| compound | space group | functional | computed minimum vertical band gap [eV] |
|---|---|---|---|
| Cd3SnS2Se2 | P3m1 | SCAN | 1.113 |